Computed values

formula  symmetry  theory  onset of direct absorption at 1 per μm [eV]  computed onset above band gap [eV]  onset of direct absorption at 10 per μm [eV]  direct absorption at 589 nm [per μm]  efficiency of an ideal solar cell 0.5 μm thick by direct absorption [%]
trigonal BrClGdH  P-3m1  r2SCAN+rVV10 shifted to the HSE06 gap  4.98  0.09  5.58  0.00  0.0
RaLa2F8  C2/m  r2SCAN shifted to the HSE06 gap  9.08  0.05  9.29  0.00  0.0
beta-LaSc3(BO3)4  R32  r2SCAN shifted to the HSE06 gap  6.00  0.09  6.25  0.00  0.0
orthorhombic ordered In0.5Ga0.5Cl2  Pnma  r2SCAN+rVV10 shifted to the HSE06 gap  4.69  0.22  5.05  0.00  0.0
TlScSiS4  P21/m  r2SCAN shifted to the HSE06 gap  3.19  0.25  3.80  0.00  3.0
triclinic C26H22CuN8O12  P-1  r2SCAN+rVV10 shifted to the HSE06 gap  4.13  0.02  5.72  0.00  0.0
NaBeBO3  P-1  r2SCAN shifted to the HSE06 gap  7.82  1.17  8.74  0.00  0.0
orthorhombic AtH2Li  Cmcm  r2SCAN+rVV10 shifted to the HSE06 gap  5.35  0.22  5.48  0.00  0.0